{"compound": "surface reaction CHCHCHC* → C2H2* + CHC* on C54 TiSi2(131) (Si/Ti termination, a < b < c setting)", "method": "rev-vdW-DF2", "remark": "not checked against measurements", "reaction energy (each species adsorbed separately) [eV]": 0.53}
{"compound": "NbN", "space_group": "P-6m2", "system": "dissolved Mn, rich limits set by the pure elements or spontaneous vacancies, ignoring other compounds", "method": "r2SCAN", "remark": "not checked against measurements", "equilibrium activation energy of diffusion as an interstitial, from its most stable site (Nb-rich) [eV]": 7.91, "equilibrium activation energy of diffusion as an interstitial, from its most stable site (N-rich) [eV]": 10.56}
{"compound": "Ti substituting for Al at the coincidence interface of RuAl(110) with N-terminated TiN(111)", "system": "most stable site, one solute atom per 1.64 nm², matched at 13:21 surface cells, rotated by 11.3°, TiN strained by 1.7% and -1.2%", "method": "r2SCAN", "remark": "an idealized interface, with no sites tried inside the TiN", "shortest Ti-N distance from the solute [Å]": 2.07, "shortest Ti-Ru distance from the solute [Å]": 2.55, "Bader charge of the Ti solute [e]": 1.64, "Voronoi volume of the Ti solute [Å³]": 11.9}
{"compound": "free-standing (201) slab of antipolar orthorhombic (Pbca) Hf0.5Zr0.5O2 with 8 cation layers", "system": "indexed on a 10.0 × 5.2 × 5.1 Å cell, Hf and Zr in alternate planes, with 3 H2O taken up on each face per 75 Å² cell", "method": "r²SCAN+rVV10", "remark": "not checked against measurements", "surface stress along the cell's 5.24 Å edge (positive if tensile) [N/m]": -1.09, "surface stress perpendicular to the cell's 5.24 Å edge (positive if tensile) [N/m]": 1.36, "magnitude of the shear surface stress along the cell's 5.24 Å edge [N/m]": 0.04}
{"compound": "thermal ALD of MoSi2 on Mo/Si-terminated tetragonal MoSi2(110) from Mo(N(CH3)2)4, then SiH3CH3", "system": "doses: 10 Pa for 2 s then 100 Pa for 10 s, with 5 s purges", "method": "a mean-field microkinetic model on optB88-vdW//rev-vdW-DF2 (worse than guessing on published processes)", "remark": "this model missed its lab check; growth from the precursor alone may be false; the model has no sink for the precursor's carbon, so any that stays limits growth; saturation is unsure, as dense layers rebuild the surface; no growth of MoSi2, with solid C favoured; that may be false, as this functional puts deposition too far uphill; the precursor alone deposits more if its residues can form a compound", "net Mo growth per cycle (300 °C) [atoms/nm²]": 0.00, "net Si growth per cycle (300 °C) [atoms/nm²]": 0.00, "net Mo growth per cycle (400 °C) [atoms/nm²]": 0.00, "net Si growth per cycle (400 °C) [atoms/nm²]": 0.00}
{"compound": "amorphous ternary oxide containing indium and zinc in a mole ratio of 1 to 3", "system": "In atom (bonded to 5 O; 3.21 Å from the defect) at an O vacancy with one H 2.4 Å away (charge -1; as H on metal; the missing O was bonded to 1 In and 3 Zn; the metals nearest to the vacant site are In at 1.7 Å, Zn at 1.8 Å, Zn at 2.0 Å, Zn at 2.3 Å and In at 3.3 Å)", "method": "HSE06 on r²SCAN geometries", "remark": "such values missed their lab check, which had only other elements; a learned potential made the glass; it may ionize in a larger cell; metals trap two of the electrons, and in HSE06 such forms are almost never as stable as charge +1", "quadrupole coupling C_Q of ¹¹⁵In [MHz]": 111}
{"compound": "TaB2", "space_group": "P6/mmm", "system": "Y diffusing by the vacancy mechanism, on Ta's site, paired with a vacancy of Ta", "method": "r2SCAN", "Bader charge of Y (at the transition state) [e]": 1.54, "magnetic moment of Y (at the transition state) [μB]": 0, "relaxation volume (at the transition state) [Å³]": 10.6, "shortest Y-B distance (at the transition state) [Å]": 2.46, "shortest Y-Ta distance (at the transition state) [Å]": 3.07}
{"compound": "α-cristobalite SiO2(101) surface with 4.9 single silanol groups per nm²", "system": "band of the O-H stretch of weakly hydrogen-bonded OH bonded to Si (the lower in wavenumber of 2 such; 4 modes per cell) at the reacting site after the step O-MoOCl3* + NH3 → O-MoOCl2(NH2)* + HCl (earlier: MoOCl4 binds at O-H and loses Cl as HCl), 1.6 nm² cell", "method": "PBEsol", "remark": "such values missed their lab check in r2SCAN+rVV10; the product may have lower forms", "harmonic wavenumber (intensity-weighted mean) [cm-1]": 3495}
{"compound": "HCOOH* on CH2CHCH2-precovered Ir(211), 1.8 CH2CHCH2 nm⁻²", "system": "1.09 nm² cell", "method": "rev-vdW-DF2", "shortest bond from adsorbate O to surface Ir [Å]": 1.99, "shortest bond from adsorbate C to surface Ir [Å]": 2.13, "longest O-C bond length within the adsorbate [Å]": 1.39, "C-H bond length within the adsorbate [Å]": 1.11, "O-H bond length within the adsorbate [Å]": 0.98}
{"compound": "anatase TiO2(001) with 10.9 HBr per nm² adsorbed on the clean surface", "system": "1.28 nm² cell", "method": "rev-vdW-DF2//r²SCAN+rVV10", "remark": "a lower structure may exist; a rebuilt layer, which a real surface needn't reach; the starting surface has a lower form", "shift of the vacuum level from the unmodified surface (against the potential deep in the slab) [eV]": 0.76}
{"compound": "monoclinic HfO2", "space_group": "P21/c", "system": "Mg on Hf's site next to interstitial Li, charge 0, spin 1/2, about C1 symmetry, nucleus: Hf with 7 O at 2.03 to 2.23 Å, 2.18 Å from the atom with the most spin", "method": "PBEsol on HSE06 geometries", "remark": "this charge is never the stable one; the isotropic part lacks core polarization", "isotropic ¹⁷⁷Hf hyperfine coupling a [MHz]": -12.7, "axial ¹⁷⁷Hf hyperfine coupling b (A∥ = a + 2b) [MHz]": -0.40}
{"compound": "a Si dangling bond (backed by two O and one Si) near the interface of SiO2 on Si(110)", "system": "1.4 Å into the amorphous SiO2 from interface 1, total charge 0, reaction: Si-Cl + H2O → Si-OH + HCl", "method": "RPBE", "remark": "one path at one site in one model; a higher saddle may be missing; not checked against measurements", "energy of the transition state relative to the neutral passivated site alone and H2O in the gas [eV]": 1.40}